We ran DFT (r2SCAN) on CoCuSi4 (space group R-3m) (+4.5% biaxial strain in the (0001) plane) and found that its density of electronic states g(E) within roughly 0.2 eV on either side of the Fermi level is 0.281 states/eV per atom.